Formula  Symmetry  Functional  Result
orthorhombic AsRb  P2₁2₁2₁  r²SCAN+rVV10  integrated intensity of the strongest infrared band 19 km/mol per formula unit; ΣI_IR/V (all modes) 1.60 km/mol per Å³; fraction of the total IR intensity in the strongest line 18 %; highest zone-centre vibrational wavenumber excluding the longitudinal-optical (LO) shift 209 cm^-1
tetragonal As₂Ca₂Mn  P4₂/mcm  r2SCAN meta-GGA  volume 24 Å^3/atom